{"compound": "a free-standing (011) film of 16 cation layers cut from polar orthorhombic (Pca21) Hf0.5Zr0.5O2", "system": "polar axis c, Hf and Zr in alternate planes, bare", "method": "r2SCAN+rVV10", "remark": "not checked against measurements; includes the effect of the field from its faces' net charge; it may have no barrier to the lower form; only metastable", "excess stress per surface in the direction of the 5.25 Å cell edge (positive values tensile) [N/m]": -3.09, "excess in-plane normal force per unit width per face perpendicular to the 5.25 Å cell edge (positive in tension) [N/m]": 0.86, "abs. excess shear stress (per face, along the 5.25 Å cell axis) [N/m]": 0.06}